Calculated properties

| formula | symmetry | case | method | result |
|---|---|---|---|---|
| LaIrP | I4₁md | arsenic-for-phosphorus substitution, sublattice concentration 1/10 | DFT-PBEsol | a-axis length 4.126 angstrom; c lattice constant 14.26 angstrom; avg. dopant–NN distance (3 neighbors) 2.509 angstrom; per-atom volume change ΔV/V_0 0.758 % |
| TaNbVN₃ | Amm2 | - | DFT-PBE | a-axis length 2.822 angstrom; unit-cell parameter b 2.905 angstrom; c lattice constant 14.97 angstrom |
| SnZnSe₂ | R3m | bromine-for-selenium substitution (next to 3 Sn), sublattice concentration 1/14 | PBE+D3(BJ) | a-axis length 4.000 angstrom; c lattice constant 23.51 angstrom; avg. dopant–NN distance (3 neighbors) 2.930 angstrom; per-atom volume change ΔV/V_0 1.080 % |
| Ba4Bi3 | I-43d | Pb substituting for Bi, 1 in 12 | DFT-r2SCAN | a-axis length 10.68 angstrom; avg. dopant–NN distance (8 neighbors) 3.812 angstrom; per-atom volume change ΔV/V_0 0.160 % |
| layered hexagonal AlN | - | sulfur-for-nitrogen substitution, sublattice concentration 1/24 | DFT-r2SCAN | a-axis length 3.328 angstrom; c lattice constant 4.178 angstrom; avg. dopant–NN distance (5 neighbors) 2.222 angstrom; per-atom volume change ΔV/V_0 3.493 % |
| ScAlPAs | Pmn2₁ | - | DFT-PBEsol | a-axis length 4.088 angstrom; unit-cell parameter b 7.734 angstrom; c lattice constant 5.614 angstrom; calculated density 3.327 g cm⁻³; average nearest-neighbor distance 2.437 angstrom; shortest interatomic distance d_min 2.352 angstrom |
| Mg₄GeSiO₈ | Ima2 | silver-for-magnesium substitution (site 1 of 4), sublattice concentration 1/8 | DFT-PBE | a-axis length 5.865 angstrom; unit-cell parameter b 8.640 angstrom; c lattice constant 11.72 angstrom; avg. dopant–NN distance (6 neighbors) 2.253 angstrom; per-atom volume change ΔV/V_0 3.516 % |
| MoReS₂Te₂ | Imm2 | - | DFT-PBE | a-axis length 7.067 angstrom; unit-cell parameter b 7.366 angstrom; c lattice constant 10.33 angstrom |